{"compound": "cubic AgCu₄Pd", "space_group": "F4̄3m", "method": "r2SCAN", "density of electronic states at εF [per eV per atom]": 0.42}
{"compound": "orthorhombic YOF (yttrium oxide fluoride)", "space_group": "Fddd", "method": "r2SCAN", "energy offset between the first and second valence bands [eV]": 0.00}
{"compound": "orthorhombic PdTi₆C₄", "space_group": "Cmcm", "method": "r2SCAN", "average volume per atom [A^3/atom]": 12.0}
{"compound": "hexagonal NdCsS₂", "space_group": "P6₃/mmc", "method": "r2SCAN+rVV10", "Nd–S nearest-neighbor distance [Å]": 2.86, "Cs–S nearest-neighbor distance [Å]": 3.48}
{"compound": "tetragonal PdRuTi₂Sb₂", "space_group": "I4̄2d", "method": "GW (G0W0@r2SCAN)", "calculated electronic band gap [eV]": 0.91}
{"compound": "trigonal GdAgTl₂I₆", "space_group": "P3̄", "method": "r2SCAN+rVV10", "enthalpy of formation [eV per atom]": -0.96}
{"compound": "orthorhombic ScCuPbSe₂S", "space_group": "Cmcm", "method": "r2SCAN", "average volume per atom [A^3/atom]": 21.4}
{"compound": "VPt2Ag", "space_group": "P4/mmm", "method": "r2SCAN", "N_3d(EF) of V in states/(eV·V atom)": 1.46, "N_5d(EF) of Pt in states/(eV·Pt atom)": 0.41, "N_4d(EF) of Ag in states/(eV·Ag atom)": 0.079}
{"compound": "rhombohedral MnRbP₃O₉", "space_group": "R3", "method": "r2SCAN+U", "ΔE to next VB (same spin) [eV]": 0.00}
{"compound": "tetragonal Ga₅RuSc", "space_group": "P4/mmm", "method": "r2SCAN", "interband contribution to ε2 at 0.5 eV": 71, "interband contribution to ε2 at 0.75 eV": 34, "interband contribution to ε2 at 1 eV": 21, "interband contribution to ε2 at 1.25 eV": 21, "interband contribution to ε2 at 1.5 eV": 25, "interband contribution to ε2 at 2 eV": 16}
{"compound": "rhombohedral BiAg₂CsCl₆", "space_group": "R3", "method": "r2SCAN+rVV10", "in-plane (ab) electron effective mass [m0]": 0.92, "electron effective mass along the c axis [m0]": 3.4}
{"compound": "G-phase Al₁₆Co₇Hf₆", "method": "r2SCAN", "density of electronic states at εF [per eV per atom]": 0.56}
{"compound": "tetragonal Nb₂CuLaO₇Br", "space_group": "P4/mmm", "experiment": "Nb2CuLaO7Br (phase not stated): ordered moment 0.6 μB (for Cu, neutron diffraction)", "method": "r2SCAN+U", "largest sphere-integrated spin magnetic moment [μB]": 0.63}
{"compound": "tetragonal GaInMgSe₄", "space_group": "I4̄", "method": "r2SCAN+rVV10 shifted to the HSE06 gap", "zero-frequency electronic refractive index": 2.43, "electronic contribution to the dielectric constant": 5.90, "n at 589 nm": 2.61, "birefringence Δn at long wavelengths": 0.001, "optical birefringence at 589 nm": 0.011, "E_onset (direct absorption, α = 1/μm) [eV]": 2.70}
{"compound": "CdInSnBr5", "space_group": "C2/c", "method": "r2SCAN+rVV10", "Bader partial charge averaged over Cd sites [e]": 1.03, "Bader partial charge averaged over In sites [e]": 0.77, "Bader partial charge averaged over Sn sites [e]": 1.21, "Bader partial charge averaged over Br sites [e]": -0.60}
{"compound": "rhombohedral NbPo₂", "space_group": "R3m", "method": "r2SCAN+rVV10", "net magnetic moment μ [μB per atom]": 0.32}
{"compound": "tetragonal In₂Ba₃", "space_group": "P4₃2₁2", "method": "r2SCAN", "enthalpy of formation [eV per atom]": -0.49}
{"compound": "orthorhombic Sn₂Pt₂NbLa", "space_group": "Pmn2₁", "method": "r2SCAN", "elastic stiffness constant C44 [GPa]": 36.5, "elastic stiffness constant C55 [GPa]": 52.8, "elastic stiffness constant C66 [GPa]": 51.8}
{"compound": "triclinic C₁₃H₁₅AlN₂", "space_group": "P1̄", "method": "r2SCAN+SOC", "spin splitting of the valence band [meV]": 0.00, "coefficient α of the SOC-induced valence-band spin splitting [eV Å]": 0.00, "spin splitting of the conduction band [meV]": 0.00, "spin-splitting coefficient α for conduction electrons [eV Å]": 0.00}
{"compound": "rhombohedral NbLaCa₂O₆", "space_group": "R3", "method": "r2SCAN", "ratio of bulk modulus to shear modulus": 2.46, "vl [km s⁻¹]": 6.33, "shear wave velocity [km s⁻¹]": 3.25, "average speed of sound [km s⁻¹]": 3.64, "Debye temperature θD [K]": 446, "κ_min [W/m-K]": 1.2}
{"compound": "Ti8MoBi2", "space_group": "C2/m", "method": "r2SCAN", "remark": "metallic, and in good metals electrons carry most of the heat", "ratio of bulk modulus to shear modulus": 2.10, "vl [km s⁻¹]": 4.72, "shear wave velocity [km s⁻¹]": 2.55, "average speed of sound [km s⁻¹]": 2.84, "Debye temperature θD [K]": 319, "κ_min [W/m-K]": 0.78}
{"compound": "rhombohedral CuZnTiP₃O₁₂", "space_group": "R3c", "method": "r2SCAN", "incompressibility [GPa]": 145}
{"compound": "monoclinic Nd₂PrK₃S₆", "space_group": "C2/m", "method": "r2SCAN+rVV10", "remark": "4f levels left out", "energy above the hull (EAH) [meV per atom]": 0.0, "theoretical density [g/cc]": 3.71}
{"compound": "tetragonal PdNi₆Mo", "space_group": "P4/mmm", "method": "r2SCAN", "Bader partial charge averaged over Mo sites [e]": 0.82, "Bader partial charge averaged over Ni sites [e]": -0.07, "Bader partial charge averaged over Pd sites [e]": -0.41}